DFT results

When gaseous MoH(CO)5 (name: pentacarbonylhydridomolybdenum) is calculated with ωB97X-D3(BJ), the lowest spin population on any one carbonyl ligand from Hirshfeld analysis is -0.01 and the Hirshfeld spin pop. per CO ligand (max) is 0.13.

We ran binary-encounter-Bethe (BEB) theory on Hartree-Fock orbitals with an ωB97M-V threshold on gaseous GeMe2Et (name: ethyldimethylgermanium) (remark: not checked against measurements) and found that its total electron ionization cross section at 50 eV is 14.7 Å², its total electron ionization cross section at 70 eV is 15.3 Å², its total electron ionization cross section at 100 eV is 14.6 Å², its total electron ionization cross section at 200 eV is 11.3 Å², its total electron ionization cross section at 500 eV is 6.45 Å² and its total electron ionization cross section at 1000 eV is 3.87 Å².